silicon (100) surface in the 2×1 reconstruction with one chlorine atom bonded to each dimer atom, O atom (in O2S; bonded to S) of reacted SO2 (inserted into a surface Si-Si bond), coverage 0.85 per nm²
functional: r2SCAN on r2SCAN+rVV10 geometries
remark: other products may be lower
Bader atomic charge q(O) in the electronic ground state: -1.25 e
O Bader charge (core-hole state, incl. hole charge): -0.75 e
increase in the adsorbate's Bader electron population with the core hole (an overestimate of the charge transfer): 0.42

gas-phase reaction TaO(NMe2)3 → Ta(O)H(NMe2)2 + MeN=CH2
functional: transition-state theory on ωB97M-V//PBE0-D3(BJ)
remark: not checked against measurements
log10 k∞ (s⁻¹) at 200 °C: -8.4
log10 k∞ (s⁻¹) at 300 °C: -4.6
log10 k∞ (s⁻¹) at 400 °C: -1.9

amorphous TiO2 with 4.1 OH per nm², MoO2Cl2 adsorbed on a full inhibitor layer of (dimethylamino)trimethylsilane (bound by SiMe3(NMe2) + H* → SiC3H9* + C2H7N; 3.4 per nm²), 1.46 nm² cell
functional: r2SCAN+rVV10
remark: not checked against measurements; one patch of a glass that a learned potential made
ΔE_ads for the molecularly adsorbed state (negative = stable): -0.46 eV

surface reaction Al(CH3)3(ads) + RuCl4(ads) → Al(CH3)3Cl(ads) + RuCl3(ads) on Ru(0001)
functional: harmonic transition-state theory on r2SCAN+rVV10//rev-vdW-DF2
remark: the same calculation in rev-vdW-DF2 missed its lab check on barriers; a bond is so stretched that an adsorbate may be little more than its pieces; only an estimate, as no saddle converged
log₁₀(k_−1/s⁻¹), reverse step, per site with θ = 1 for each reacting adsorbate, T = 300 °C: 9.1

reaction 13 Al(CH3CH(CH2)CH3)3(g) + 3 TiCl4(g) → Ti3Al(s) + 12 Al(CH3CH(CH2)CH3)2Cl(g) + 15/2 CH3CH(CH3)CH3(g) + 15/2 CH3C(CH2)CH3(g)
functional: ωB97M(2) with measured sublimation enthalpies and rev-vdW-DF2's formation energy of the solid
remark: the same calculation in ωB97M-V missed its lab check
ΔH_298K for the reaction: -2.95 eV

cleavage of the Ge–Si bond by aqueous NH2O⁻ in the GeH2(SiH3)-SiH3 cluster model of SiGe, 3 further explicit waters, etchant at 1 mol/L, direct path with no adduct
functional: ωB97M-V/C-PCM//B3LYP-D4
remark: this method missed its lab check; no saddle was found, so a constrained structure stands in for it
Gibbs free energy of the first transition state (Ge-O bond formation and Ge-Si bond cleavage) relative to the separated reactants at 25 °C: 106.5 kJ mol⁻¹

vapor-phase ligand metathesis of TiF4 with SiH2Cl2 giving TiHF3 and SiHCl2F
functional: PBE0-D3(BJ)//ωB97X-D3(BJ)
remark: not checked against measurements
Δ‡H at 298 K (singlet PES, referenced to separated reactants): 90.2 kJ mol⁻¹

W (tungsten) (space group Im-3m, #229), off-center B_W
functional: r2SCAN + defect scattering theory
remark: spin-orbit coupling would change it
specific residual resistivity (dilute limit): 10.6 μΩ cm per at.%